First-principles data

InGaZnO₄ in a low-density amorphous state at 4.75 g/cm³, Zn atom (bonded to 4 O; 3.56 Å from the defect) at an O vacancy (charge +2; the missing O was bonded to 3 In and 1 Ga; nearest metals In at 2.4 Å, In at 2.6 Å, Ga at 2.7 Å, In at 3.0 Å and Zn at 3.6 Å) by HSE06 on r2SCAN geometries (remark: such values missed their lab check; a learned potential made the glass; the structure isn't a minimum in HSE06; includes a lasting rearrangement of the glass) -> quadrupole coupling C_Q of ⁶⁷Zn 20.8 MHz
amorphous In-Ga-Zn oxide (In:Ga:Zn = 1:1:2), Zn atom (bonded to 4 O; 3.82 Å from the defect) at an O vacancy holding one H (charge +1; as H on metal; the missing O was bonded to 1 In and 3 Zn; nearest metals Zn at 1.8 Å, In at 2.1 Å, Zn at 2.3 Å, Zn at 2.5 Å and Zn at 3.6 Å) by LAK on r2SCAN geometries (remark: such values missed their lab check; a learned potential made the glass) -> quadrupole coupling C_Q of ⁶⁷Zn 26.3 MHz
amorphous oxide with a metal composition of In:Ga:Zn = 1:3:6, Zn atom (bonded to 4 O; 2.60 Å from the defect) at interstitial H (charge -1; as a hydroxyl; nearest metals Zn at 2.5 Å, Zn at 2.5 Å, Zn at 2.6 Å, Zn at 2.8 Å and Zn at 3.0 Å) by LAK on r2SCAN geometries (remark: such values missed their lab check; a learned potential made the glass; it may ionize in a larger cell; metals trap two of the electrons, and in HSE06 such forms are almost never as stable as charge +1) -> quadrupole coupling C_Q of ⁶⁷Zn 32.4 MHz
amorphous In-Zn-O with In:Zn = 1:1, Zn atom (bonded to 4 O; 2.46 Å from the defect) at an O vacancy holding two H (charge +2; as one H on metal and a hydroxyl; the missing O was bonded to 2 In and 1 Zn; nearest metals Zn at 1.9 Å, In at 2.0 Å, In at 2.3 Å, In at 3.2 Å and In at 3.4 Å) by HSE06 on r2SCAN geometries (remark: such values missed their lab check; a learned potential made the glass) -> quadrupole coupling C_Q of ⁶⁷Zn -17.8 MHz
amorphous In-Zn-O with In:Zn = 1:3, Zn atom (bonded to 4 O at 1.97 to 2.01 Å), quenched sample no. 2, free of defects by LAK on r2SCAN geometries (remark: such values missed their lab check; a learned potential made the glass) -> quadrupole coupling C_Q of ⁶⁷Zn 12.4 MHz
amorphous oxide with a metal composition of In:Ga:Zn = 1:1:4, Zn atom (bonded to 4 O; 3.68 Å from the defect) at an O vacancy holding one H (charge +1; as H on metal; the missing O was bonded to 1 In and 2 Zn; nearest metals Zn at 1.8 Å, In at 2.0 Å, Zn at 3.0 Å, Zn at 3.1 Å and Ga at 3.1 Å) by r²SCAN (remark: such values missed their lab check; a learned potential made the glass) -> quadrupole coupling C_Q of ⁶⁷Zn 25.4 MHz, field-gradient asymmetry η 0.41